First-principles data

ZrTi3 intermetallic [#194] by DFT-PBEsol → average volume per atom 18.1 A^3/atom
Na2Ti2Sb2O [#139], Na_{Ti}^{0}, 35-atom supercell, elemental reference states by PET-OMat-S (machine-learned potential) → formation energy 1.12 eV
FeSb2 [Pnnm], (001) surface, 8.3 Å film by DFT-PBE → work function φ 4.29 eV
Ba2ZrTaO6 (barium zirconium tantalum oxide) [#225] by DFT (r2SCAN) → isotropic aggregate V_S 3.574 km s⁻¹, Θ_D (elastic) 488.1 K
IrPtSi2 (iridium platinum silicide) [#11], (010) surface, film 5.3 angstroms in thickness by DFT-PBEsol → density of electronic states g(E) within roughly 0.2 eV on either side of the Fermi level 0.434 states/eV per atom
CaAg3 intermetallic [#221] by DFT-PBE → ρ 7.089 g/cc, mean NN distance 3.111 angstrom, unit-cell parameter a 4.400 angstrom, avg. distance from Ca to its 12 NNs 3.111 angstrom, avg. distance from Ag to its 12 NNs 3.111 angstrom
α-Ga2O3 [R-3c], (0001) surface, 6.7 Å film by BLYP (remark: doubtful: it includes the strain energy of another functional's geometry) → surface energy per unit area 0.88 J m⁻²
Ru2GeSi [#4], (100) surface, film 9.6 angstroms in thickness by DFT-PBE → surface energy per unit area 1.77 J m⁻²
GaAl2As3 (gallium aluminum arsenide) [#156], V_{As}^{0} (next to 3 Al and 1 Ga), 24-atom supercell by B3LYP (remark: doubtful) → calculated largest energy gap near the Fermi level 0.583 eV, M_tot per cell 0.500 μB, largest atomic spin magnetic moment 0.037 μB
GeSi2C2Sn [#119], (100) surface, film 5.3 angstroms in thickness by DFT (r2SCAN) (remark: doubtful: it includes the strain energy of another functional's geometry) → surface energy per unit area 1.55 J m⁻²
Ga5AlP3As3 [#6] by DFT-PBE (remark: doubtful: it includes the strain energy of another functional's geometry) → enthalpy of formation -0.39 eV per atom
TiNb2Al9 [C2/m], neutral C interstitial, 36-atom cell, from the pure elements by DFT (r2SCAN) (remark: doubtful: it includes the strain energy of another functional's geometry) → formation energy 0.80 eV
Ba2SrSi6 (barium strontium silicide) [#164], (11-20) surface, film 6.0 angstroms in thickness by DFT-PBEsol → mean NN distance 2.716 angstrom, film thickness t from the outermost nuclear positions 4.664 angstrom, smallest interatomic separation 2.360 angstrom
Ta2Nb3Mo [P-3m1] by rSCAN (remark: doubtful: it includes the strain energy of another functional's geometry) → enthalpy of formation -0.03 eV per atom
Zr2Zn, (100) film, about 8 Å thick, with Cu for the outermost Zn by DFT-PBE → work function φ 3.57 eV
Mn2CoNi intermetallic [#123], (110) surface, film 6.1 angstroms in thickness by DFT-PBEsol → surface energy per unit area 2.45 J m⁻²
PdAu intermetallic [#129], (110) surface, film 6.1 angstroms in thickness by DFT (r2SCAN) → density of electronic states g(E) within roughly 0.2 eV on either side of the Fermi level 0.977 states/eV per atom
Bi2O2Se [#139], (101) surface, film 11.1 angstroms in thickness by PW91 → CBM depth below vacuum 3.04 eV
MoSn3O8 (molybdenum tin oxide) [#65], P_{O} (site 1 of 3), doped with 12.5% phosphorus by vdW-DF2 → density of electronic states g(E) within roughly 0.4 eV on either side of the Fermi level 0.144 states/eV per atom
Co3InSnS2 (cobalt indium tin sulfide) [#166] by DFT-PBE → calculated energy of the lowest unoccupied state relative to the highest occupied state 0.163 eV
SnHfS3 (tin hafnium sulfide) [#62], (010) surface, film 5.5 angstroms in thickness by DFT-PBEsol (remark: doubtful: it includes the strain energy of another functional's geometry) → surface energy per unit area 0.78 J m⁻²
Ge3Si3N8 [#174], Al_{Ge}, doped with 16.7% aluminum by r²SCAN+rVV10 (remark: doubtful: the moment doesn't fit the electron count, so bands are partly filled on this k-mesh) → M_tot per cell 0.778 μB, largest atomic spin magnetic moment 0.242 μB
MnP-type NiGe, (001) surface, film 5.7 angstroms in thickness by DFT-PBEsol → density of electronic states g(E) within roughly 0.2 eV on either side of the Fermi level 0.561 states/eV per atom
Ta2Si (tantalum silicide) [#72], As_{Si}, -1% (100) epitaxial strain, dopant fraction 1/8 by DFT-PBE → density of electronic states g(E) within roughly 0.4 eV on either side of the Fermi level 0.578 states/eV per atom
HfZrTi2O8 (hafnium zirconium titanium oxide) [#8] by hybrid DFT (HSE06) → calculated largest energy gap near the Fermi level 4.331 eV, calculated energy of the lowest unoccupied state relative to the highest occupied state 4.331 eV
C54 TiGe2, (100) surface, film 3.7 angstroms in thickness by rev-vdW-DF2 → surface energy per unit area 1.51 J m⁻²
In12Te15Se [#160] by r²SCAN+D3(BJ) → density of electronic states g(E) within roughly 0.4 eV on either side of the Fermi level 0.220 states/eV per atom
TiSiO4 [#5], Al_{Si}, 1 out of 6 by DFT-PBEsol → unit-cell parameter a 5.621 angstrom, b-axis lattice constant 9.735 angstrom, unit-cell edge length c 9.149 angstrom, mean dopant–neighbour distance over the 4 closest atoms 1.743 angstrom, volumetric strain based on volume per atom 1.763 %
Cd2SSe [#156], (11-20) surface, film 6.4 angstroms in thickness by HSE06@PBE → calculated minimum direct band gap 2.629 eV
Si [R-3m], Ga substituting for Si, under -2.4% of biaxial strain in the (111) plane, 1 in 32 by PW91 (remark: doubtful: it includes the strain energy of another functional's geometry) → substitutional energy 0.63 eV
Cd2TeSe [#160] by DFT-PBEsol → calculated VBM–CBM gap 0.15 eV
Mg4Sn3SiN8 [#156] by DFT (r2SCAN) (remark: doubtful: the gap is so narrow that the bands may be inverted) → directional harmonic mean hole mass ⟨1/m_h*⟩⁻¹ 0.397 mₑ